DFT results

compound  symmetry  system  functional  E_strained − E_unstrained [meV/atom]  uniaxial stress (tension positive) [GPa]
ZnSiN2  P3m1  -0.8% uniaxial strain along [1-100]  DFT-PBEsol  0.577  -2.110
hafnium trisulfide  P21/m, #11  -3% uniaxial deformation along [001], cell otherwise fixed  PBE+D3(BJ)  3.996  -2.163